CeAg3Br7 in Cm was studied in r2SCAN+rVV10, where its closest Ag–Br contact distance equals 2.62 Å and its closest Ce–Br contact distance equals 2.78 Å.
Within DFT-r2SCAN, Na2Si3O7·H2O in P21/c is found to have an electron density-of-states effective mass of 0.52 m_e, an effective density of states for electrons at T = 300 K of 9.5e+18 cm⁻³, a CB1–CB2 separation of 0.84 eV, a hole DOS mass mdh of 20 m_e, an effective density of states for holes at T = 300 K of 2.3e+21 cm⁻³ and an energy offset between the first and second valence bands of 0.00 eV.